Computed values

HSE06 run on monoclinic In₄Ga₃As₇ (Cm), Hg_{In} center (site 3 of 4), site fraction 1/12 finished: theoretical max. energy gap near E_F = 0.360 eV, theoretical gap between the highest occupied and lowest unoccupied levels = 0.000 eV